Simulation summary

We ran HSE06 hybrid DFT on NaCd₂ScSe₃S (Cm, no. 8) and found that its computed smallest direct gap is 3.029 eV.